Relaxed structures from a DFT study of Hf on Si's site at the Frank partial of interstitial type in Si (Fd-3m)

They can include metastable forms and reference structures, such as a clean host or a free molecule. Learned potentials proposed many of the starting structures, and made any amorphous part.

The defect in the dipole's cell (HfSi623, charge +2), relaxed in r2SCAN:
624
Lattice="20.0514 -20.3168 -0.0005 20.2121 20.3168 -0.0013 0 0 15.3992" pbc="T T T"
Si 25.365 -12.4 0.017
Si 18.663 -9.752 0.016
Si 14.138 -9.144 0.003
Si 20.912 -9.009 0.034
Si 14.147 -6.755 0.04
Si 25.576 6.786 0.026
Si 18.805 9.022 0.034
Si 21.053 9.772 0.013
Si 14.34 12.392 0.015
Si 16.61 12.978 0.001
Si 25.381 -10.056 0.05
Si 27.666 -9.533 0.092
Si 27.662 -7.151 0.1
Si 20.935 -6.657 0.071
Si 29.931 -6.591 0.104
Si 23.216 -5.975 0.087
Si 16.384 -5.888 0.062
Si 29.961 -4.199 0.114
Si 23.258 -3.598 0.122
Si 16.393 -3.51 0.111
Si 25.551 -2.897 0.14
Si 11.805 -2.807 0.117
Si 18.674 -2.734 0.118
Si 21.053 2.75 0.113
Si 27.943 2.859 0.091
Si 23.335 3.532 0.098
Si 16.463 3.602 0.13
Si 23.342 5.913 0.054
Si 16.505 5.977 0.091
Si 9.783 6.553 0.125
Si 18.784 6.67 0.069
Si 12.049 7.132 0.11
Si 12.047 9.513 0.091
Si 14.33 10.049 0.051
Si 18.723 -0.363 0.18
Si 21.001 0.379 0.173
Si 14.175 2.893 0.16
Si 9.762 4.157 0.172
Si 25.506 -0.47 0.252
Si 27.808 0.156 0.332
Si 14.18 0.473 0.272
Si 11.916 -0.294 0.424
Si 8.289 -1.336 1.47
Si 6 -1.138 1.599
Hf 30.069 1.648 1.577
Si 33.568 -0.938 1.711
Si 5.934 1.124 1.657
Si 3.821 1.953 1.745
Si 37.755 1.981 1.748
Si 22.068 18.348 1.738
Si 19.699 -19.146 1.762
Si 17.571 -15.994 1.848
Si 6.386 -4.767 1.839
Si 8.503 -3.631 1.838
Si 35.699 -1.848 1.765
Si 33.006 1.352 1.781
Si 31.524 3.774 1.831
Si 33.53 4.948 1.846
Si 22.124 16.007 1.836
Si 19.919 19.162 1.763
Si 24.12 -16.067 1.873
Si 19.766 -15.201 1.862
Si 26.447 -13.259 1.941
Si 13.141 -13.079 1.876
Si 19.764 -12.868 1.9
Si 15.326 -12.171 1.894
Si 22 -12.143 1.919
Si 15.307 -9.826 1.927
Si 10.824 -9.556 1.892
Si 17.533 -8.992 1.946
Si 10.867 -7.177 1.886
Si 33.323 -4.748 1.888
Si 35.586 -4.18 1.876
Si 6.365 4.733 1.898
Si 28.854 7.223 1.89
Si 22.204 9.032 1.939
Si 28.906 9.607 1.886
Si 24.432 9.888 1.917
Si 17.706 12.158 1.918
Si 24.437 12.246 1.883
Si 19.939 12.888 1.896
Si 13.255 13.244 1.939
Si 26.619 13.223 1.863
Si 19.928 15.221 1.857
Si 28.747 -10.452 2.021
Si 22.024 -9.806 1.957
Si 24.302 -9.183 1.978
Si 31.007 -7.512 2.022
Si 24.325 -6.816 2.008
Si 17.539 -6.636 1.984
Si 26.612 -6.206 2.029
Si 12.99 -6.019 1.969
Si 19.802 -5.872 1.999
Si 12.975 -3.585 2.032
Si 19.829 -3.51 2.038
Si 15.238 -2.73 2.044
Si 24.487 2.743 2.028
Si 19.899 3.531 2.035
Si 26.751 3.619 2.008
Si 19.928 5.895 1.997
Si 26.737 6.06 1.954
Si 13.117 6.201 2.039
Si 22.19 6.67 1.976
Si 15.397 6.822 2.013
Si 8.7 7.486 2.035
Si 15.417 9.185 1.979
Si 17.69 9.821 1.956
Si 10.963 10.427 2.019
Si 26.657 -3.791 2.057
Si 28.967 -3.217 2.082
Si 22.12 -2.787 2.05
Si 22.141 -0.412 2.106
Si 17.582 0.424 2.112
Si 17.609 2.799 2.057
Si 10.797 3.152 2.131
Si 13.078 3.795 2.075
Si 15.312 -0.337 2.17
Si 24.41 0.352 2.157
Si 28.916 -0.787 2.332
Si 10.873 0.716 2.425
Si 8.815 -0.066 3.333
Si 31.056 0.111 3.398
Si 5.02 -1.928 3.546
Si 34.509 1.956 3.52
Si 36.694 1.188 3.634
Si 7.136 1.594 3.578
Si 20.724 -18.343 3.688
Si 32.564 -1.652 3.681
Si 2.863 -1.16 3.653
Si 36.797 -1.125 3.67
Si 2.813 1.153 3.668
Si 30.077 4.153 3.738
Si 18.889 18.365 3.682
Si 20.836 -16.002 3.783
Si 23.053 -15.266 3.801
Si 16.514 -15.211 3.79
Si 23.085 -12.952 3.841
Si 16.454 -12.888 3.82
Si 18.666 -12.088 3.832
Si 11.971 -10.2 3.822
Si 9.713 -6.531 3.802
Si 5.179 -4.217 3.754
Si 9.729 -4.141 3.786
Si 32.265 -3.934 3.834
Si 7.447 3.876 3.82
Si 34.567 4.247 3.799
Si 30.032 6.569 3.777
Si 32.151 7.753 3.805
Si 25.593 9.182 3.844
Si 27.752 10.252 3.812
Si 21.054 12.113 3.823
Si 27.793 12.619 3.792
Si 23.266 12.919 3.805
Si 16.612 12.974 3.832
Si 23.223 15.242 3.766
Si 16.628 15.296 3.785
Si 18.848 16.02 3.776
Si 25.366 -12.398 3.867
Si 25.382 -10.054 3.901
Si 18.668 -9.747 3.868
Si 27.667 -9.531 3.942
Si 14.137 -9.143 3.855
Si 20.917 -9.004 3.886
Si 14.147 -6.755 3.892
Si 20.94 -6.653 3.92
Si 23.221 -5.97 3.937
Si 16.384 -5.888 3.913
Si 27.98 2.823 3.898
Si 23.338 3.535 3.948
Si 23.343 5.914 3.903
Si 16.505 5.978 3.941
Si 18.784 6.67 3.919
Si 25.577 6.786 3.88
Si 18.805 9.022 3.882
Si 12.047 9.514 3.942
Si 21.054 9.772 3.861
Si 14.33 10.049 3.902
Si 14.342 12.393 3.867
Si 27.663 -7.148 3.955
Si 29.93 -6.585 3.965
Si 29.953 -4.189 4.011
Si 23.265 -3.593 3.969
Si 16.394 -3.51 3.961
Si 25.562 -2.897 3.991
Si 11.804 -2.807 3.967
Si 18.675 -2.734 3.967
Si 18.724 -0.363 4.029
Si 21.003 0.379 4.023
Si 21.056 2.75 3.961
Si 14.174 2.892 4.009
Si 16.463 3.603 3.979
Si 9.761 4.157 4.022
Si 9.783 6.553 3.975
Si 12.049 7.133 3.961
Si 25.58 -0.477 4.076
Si 14.179 0.473 4.122
Si 27.884 0.272 4.199
Si 11.914 -0.293 4.274
Si 8.285 -1.335 5.322
Si 31.437 1.381 5.424
Si 5.995 -1.138 5.45
Si 5.929 1.123 5.508
Si 33.717 1.169 5.512
Si 19.687 -19.143 5.599
Si 35.853 -1.95 5.615
Si 33.756 -1.096 5.586
Si 3.816 1.952 5.595
Si 37.741 1.987 5.576
Si 22.06 18.351 5.584
Si 19.908 19.162 5.605
Si 24.119 -16.067 5.723
Si 17.583 -15.99 5.709
Si 19.775 -15.201 5.717
Si 13.104 -13.175 5.728
Si 15.288 -12.209 5.745
Si 10.822 -9.557 5.744
Si 10.864 -7.178 5.737
Si 6.385 -4.765 5.688
Si 35.635 -4.25 5.73
Si 8.502 -3.63 5.688
Si 31.231 3.679 5.698
Si 6.364 4.732 5.748
Si 33.338 4.819 5.704
Si 28.872 7.2 5.726
Si 28.911 9.591 5.726
Si 24.437 12.246 5.732
Si 19.941 12.885 5.744
Si 26.618 13.225 5.712
Si 19.93 15.217 5.703
Si 22.124 16.008 5.684
Si 26.447 -13.259 5.791
Si 19.768 -12.869 5.753
Si 22.002 -12.145 5.771
Si 15.291 -9.854 5.778
Si 22.023 -9.809 5.808
Si 24.298 -9.186 5.828
Si 17.52 -9.006 5.796
Si 17.534 -6.645 5.833
Si 12.988 -6.019 5.819
Si 19.798 -5.876 5.848
Si 33.349 -4.755 5.767
Si 19.929 5.895 5.845
Si 26.752 6.04 5.795
Si 22.191 6.67 5.826
Si 22.204 9.032 5.788
Si 15.419 9.185 5.829
Si 17.691 9.824 5.802
Si 24.433 9.887 5.767
Si 17.706 12.163 5.761
Si 13.262 13.238 5.798
Si 28.748 -10.451 5.872
Si 31.011 -7.51 5.879
Si 24.319 -6.822 5.86
Si 26.601 -6.211 5.883
Si 26.639 -3.802 5.914
Si 12.974 -3.585 5.882
Si 19.83 -3.513 5.886
Si 22.122 -2.787 5.897
Si 15.237 -2.731 5.893
Si 22.162 -0.411 5.941
Si 24.512 2.742 5.862
Si 17.61 2.799 5.905
Si 19.901 3.531 5.883
Si 26.785 3.599 5.85
Si 13.078 3.794 5.925
Si 13.117 6.2 5.889
Si 15.398 6.822 5.863
Si 8.7 7.487 5.885
Si 10.964 10.429 5.87
Si 28.918 -3.167 5.958
Si 15.312 -0.337 6.018
Si 24.444 0.347 5.981
Si 17.582 0.424 5.96
Si 10.797 3.152 5.981
Si 28.856 -0.725 6.249
Si 10.868 0.716 6.276
Si 8.807 -0.065 7.186
Si 30.871 0.054 7.227
Si 5.013 -1.929 7.397
Si 7.123 1.593 7.433
Si 20.711 -18.345 7.537
Si 32.546 -1.594 7.488
Si 2.854 -1.161 7.503
Si 36.837 -1.139 7.544
Si 2.803 1.152 7.517
Si 36.804 1.175 7.527
Si 34.659 1.957 7.471
Si 18.92 18.353 7.548
Si 20.839 -16.004 7.637
Si 16.485 -15.213 7.63
Si 5.179 -4.219 7.605
Si 9.727 -4.141 7.637
Si 29.979 4.187 7.63
Si 34.529 4.251 7.62
Si 27.794 12.613 7.638
Si 23.223 15.24 7.615
Si 18.863 16.011 7.631
Si 23.055 -15.269 7.653
Si 23.086 -12.955 7.692
Si 16.447 -12.892 7.666
Si 25.365 -12.399 7.717
Si 18.66 -12.091 7.68
Si 11.97 -10.212 7.669
Si 18.663 -9.751 7.717
Si 14.131 -9.149 7.704
Si 20.912 -9.008 7.735
Si 14.145 -6.759 7.74
Si 9.712 -6.531 7.652
Si 32.259 -3.885 7.675
Si 7.445 3.874 7.67
Si 23.349 5.91 7.749
Si 30.009 6.574 7.655
Si 25.585 6.778 7.723
Si 32.138 7.742 7.652
Si 18.807 9.023 7.731
Si 25.596 9.174 7.69
Si 21.056 9.771 7.712
Si 27.755 10.244 7.656
Si 21.054 12.112 7.673
Si 14.346 12.387 7.723
Si 23.268 12.917 7.655
Si 16.622 12.954 7.692
Si 16.65 15.268 7.657
Si 25.381 -10.056 7.751
Si 27.666 -9.531 7.792
Si 27.663 -7.149 7.805
Si 20.934 -6.657 7.77
Si 29.927 -6.572 7.813
Si 23.213 -5.974 7.787
Si 16.382 -5.89 7.762
Si 23.256 -3.598 7.821
Si 16.394 -3.511 7.81
Si 25.542 -2.893 7.845
Si 11.803 -2.807 7.817
Si 18.675 -2.735 7.814
Si 21.063 2.75 7.805
Si 27.928 2.819 7.796
Si 23.348 3.53 7.788
Si 16.465 3.603 7.829
Si 16.507 5.978 7.791
Si 9.782 6.551 7.825
Si 18.786 6.671 7.768
Si 12.048 7.13 7.81
Si 12.047 9.51 7.791
Si 14.331 10.044 7.755
Si 29.948 -4.174 7.852
Si 25.535 -0.471 7.948
Si 18.73 -0.364 7.871
Si 21.012 0.378 7.861
Si 14.176 2.892 7.859
Si 9.76 4.155 7.871
Si 14.179 0.473 7.971
Si 11.914 -0.294 8.123
Si 27.791 0.3 8.082
Si 8.278 -1.337 9.171
Si 31.379 1.36 9.189
Si 5.988 -1.138 9.301
Si 33.733 -1.107 9.416
Si 5.912 1.123 9.363
Si 33.659 1.155 9.359
Si 22.068 18.347 9.445
Si 19.72 -19.147 9.477
Si 17.569 -15.989 9.549
Si 6.386 -4.774 9.54
Si 8.5 -3.632 9.538
Si 35.838 -1.946 9.468
Si 3.793 1.949 9.455
Si 37.787 1.986 9.474
Si 31.211 3.66 9.522
Si 33.321 4.803 9.545
Si 22.13 16.006 9.537
Si 19.919 19.159 9.475
Si 24.12 -16.072 9.574
Si 19.765 -15.202 9.563
Si 26.445 -13.261 9.641
Si 13.098 -13.189 9.571
Si 19.764 -12.871 9.601
Si 15.279 -12.216 9.592
Si 21.998 -12.147 9.619
Si 15.286 -9.86 9.625
Si 10.819 -9.559 9.591
Si 17.515 -9.01 9.645
Si 10.864 -7.181 9.586
Si 33.338 -4.741 9.602
Si 35.629 -4.248 9.575
Si 6.364 4.73 9.598
Si 28.85 7.224 9.584
Si 22.208 9.03 9.639
Si 28.901 9.601 9.586
Si 24.439 9.881 9.617
Si 17.711 12.152 9.621
Si 24.438 12.241 9.584
Si 19.944 12.882 9.598
Si 13.259 13.249 9.643
Si 26.623 13.213 9.566
Si 19.937 15.214 9.56
Si 28.747 -10.453 9.72
Si 22.019 -9.812 9.657
Si 24.294 -9.19 9.677
Si 31.01 -7.514 9.72
Si 24.314 -6.827 9.708
Si 17.53 -6.65 9.683
Si 26.594 -6.216 9.73
Si 12.987 -6.021 9.668
Si 19.792 -5.88 9.698
Si 12.975 -3.587 9.731
Si 19.823 -3.517 9.736
Si 22.11 -2.79 9.748
Si 15.239 -2.731 9.742
Si 24.487 2.744 9.727
Si 19.908 3.531 9.731
Si 26.744 3.607 9.705
Si 19.933 5.896 9.696
Si 26.739 6.045 9.657
Si 13.117 6.199 9.738
Si 22.198 6.667 9.675
Si 15.398 6.82 9.714
Si 8.699 7.484 9.734
Si 15.42 9.183 9.681
Si 17.693 9.816 9.657
Si 10.963 10.426 9.716
Si 26.629 -3.81 9.758
Si 28.906 -3.173 9.803
Si 22.133 -0.414 9.798
Si 24.396 0.348 9.841
Si 17.587 0.423 9.806
Si 17.616 2.799 9.754
Si 10.797 3.151 9.831
Si 13.078 3.794 9.775
Si 15.315 -0.337 9.866
Si 28.818 -0.734 10.073
Si 10.872 0.715 10.124
Si 8.812 -0.065 11.03
Si 30.838 0.071 11.029
Si 5.014 -1.929 11.251
Si 32.513 -1.583 11.322
Si 7.131 1.593 11.274
Si 34.604 1.948 11.324
Si 20.692 -18.348 11.429
Si 2.854 -1.161 11.364
Si 36.813 -1.138 11.401
Si 2.79 1.152 11.391
Si 36.759 1.175 11.386
Si 18.902 18.356 11.407
Si 20.834 -16.007 11.482
Si 23.052 -15.271 11.5
Si 16.479 -15.217 11.475
Si 23.082 -12.957 11.541
Si 16.443 -12.896 11.511
Si 18.656 -12.094 11.528
Si 11.969 -10.215 11.515
Si 9.713 -6.533 11.501
Si 5.178 -4.219 11.456
Si 9.729 -4.142 11.486
Si 32.253 -3.879 11.518
Si 7.446 3.875 11.519
Si 29.979 4.177 11.458
Si 34.524 4.245 11.457
Si 30.01 6.565 11.491
Si 32.137 7.738 11.494
Si 27.76 10.236 11.524
Si 21.054 12.112 11.527
Si 27.797 12.608 11.5
Si 23.267 12.918 11.506
Si 16.619 12.958 11.543
Si 23.222 15.241 11.47
Si 16.646 15.272 11.502
Si 18.858 16.013 11.48
Si 25.362 -12.403 11.566
Si 25.378 -10.06 11.6
Si 18.66 -9.754 11.566
Si 27.663 -9.536 11.64
Si 14.13 -9.151 11.553
Si 20.908 -9.011 11.584
Si 14.145 -6.76 11.589
Si 20.93 -6.661 11.619
Si 23.208 -5.979 11.636
Si 16.381 -5.892 11.612
Si 27.928 2.804 11.625
Si 23.34 3.532 11.65
Si 23.348 5.912 11.607
Si 16.508 5.976 11.64
Si 18.786 6.671 11.619
Si 25.586 6.781 11.583
Si 18.807 9.023 11.586
Si 25.597 9.176 11.55
Si 12.047 9.511 11.639
Si 21.056 9.77 11.562
Si 14.33 10.049 11.603
Si 14.343 12.393 11.569
Si 27.658 -7.155 11.65
Si 29.926 -6.59 11.653
Si 29.946 -4.201 11.679
Si 23.247 -3.604 11.669
Si 16.393 -3.513 11.66
Si 25.532 -2.904 11.688
Si 11.804 -2.807 11.666
Si 18.673 -2.736 11.666
Si 18.721 -0.364 11.726
Si 20.997 0.379 11.718
Si 21.057 2.751 11.664
Si 14.177 2.892 11.708
Si 16.466 3.601 11.677
Si 9.761 4.155 11.721
Si 9.783 6.551 11.674
Si 12.048 7.131 11.659
Si 25.51 -0.483 11.788
Si 14.182 0.473 11.819
Si 27.759 0.277 11.907
Si 11.917 -0.294 11.972
Si 8.289 -1.336 13.019
Si 31.309 1.329 13.027
Si 6 -1.139 13.149
Si 5.935 1.123 13.208
Si 33.597 1.172 13.236
Si 35.797 -1.935 13.325
Si 33.687 -1.091 13.264
Si 3.822 1.952 13.299
Si 31.225 3.641 13.336
Si 22.054 18.352 13.299
Si 19.9 19.162 13.332
Si 19.643 -19.144 13.355
Si 24.119 -16.067 13.424
Si 17.571 -15.996 13.388
Si 19.766 -15.207 13.409
Si 13.099 -13.184 13.414
Si 19.76 -12.875 13.449
Si 15.281 -12.215 13.438
Si 10.823 -9.561 13.439
Si 10.866 -7.181 13.436
Si 6.386 -4.766 13.389
Si 33.337 -4.736 13.443
Si 35.625 -4.241 13.421
Si 8.503 -3.63 13.387
Si 37.68 1.979 13.367
Si 6.365 4.732 13.447
Si 33.326 4.808 13.383
Si 24.437 12.246 13.434
Si 19.94 12.887 13.449
Si 26.619 13.224 13.414
Si 19.927 15.219 13.413
Si 22.121 16.009 13.39
Si 26.447 -13.259 13.49
Si 21.995 -12.151 13.468
Si 15.288 -9.858 13.474
Si 22.016 -9.816 13.505
Si 24.291 -9.196 13.526
Si 17.517 -9.009 13.494
Si 17.531 -6.648 13.533
Si 12.989 -6.02 13.517
Si 19.794 -5.879 13.548
Si 26.766 3.6 13.531
Si 19.928 5.894 13.547
Si 26.751 6.041 13.516
Si 22.191 6.669 13.526
Si 28.885 7.18 13.451
Si 22.204 9.032 13.491
Si 15.419 9.185 13.529
Si 28.917 9.577 13.453
Si 17.69 9.825 13.509
Si 24.432 9.888 13.468
Si 17.704 12.165 13.477
Si 13.256 13.254 13.491
Si 28.748 -10.452 13.569
Si 31.011 -7.516 13.566
Si 24.308 -6.835 13.557
Si 26.586 -6.228 13.578
Si 26.617 -3.826 13.6
Si 12.974 -3.586 13.581
Si 19.825 -3.516 13.588
Si 28.897 -3.226 13.62
Si 22.114 -2.79 13.599
Si 15.237 -2.731 13.592
Si 24.495 2.739 13.585
Si 17.609 2.798 13.606
Si 19.899 3.53 13.584
Si 13.079 3.795 13.624
Si 13.117 6.2 13.588
Si 15.398 6.822 13.562
Si 8.7 7.486 13.584
Si 10.964 10.425 13.566
Si 22.132 -0.414 13.651
Si 15.312 -0.337 13.718
Si 24.398 0.346 13.689
Si 17.582 0.423 13.661
Si 10.798 3.152 13.68
Si 28.806 -0.816 13.84
Si 10.876 0.715 13.973
Si 8.818 -0.067 14.882
Si 30.727 0.06 14.897
Si 5.022 -1.928 15.096
Si 7.139 1.594 15.127
Si 20.724 -18.343 15.247
Si 32.456 -1.554 15.174
Si 2.865 -1.161 15.206
Si 2.814 1.152 15.221
Si 20.834 -16.003 15.333
Si 16.501 -15.223 15.317
Si 5.179 -4.217 15.305
Si 9.729 -4.141 15.335
Si 36.778 -1.124 15.253
Si 36.599 1.184 15.291
Si 34.374 1.929 15.295
Si 30.082 4.141 15.33
Si 34.549 4.232 15.277
Si 32.157 7.753 15.346
Si 27.794 12.617 15.342
Si 23.223 15.242 15.316
Si 18.843 16.022 15.333
Si 18.874 18.367 15.26
Si 23.052 -15.267 15.351
Si 23.084 -12.953 15.391
Si 16.443 -12.897 15.358
Si 18.658 -12.094 15.377
Si 11.972 -10.2 15.367
Si 9.713 -6.532 15.35
Si 32.267 -3.862 15.362
Si 7.448 3.876 15.368
Si 30.046 6.565 15.396
Si 25.593 9.181 15.394
Si 27.753 10.25 15.361
Si 21.053 12.113 15.375
Si 23.266 12.92 15.355
Si 16.624 15.301 15.366
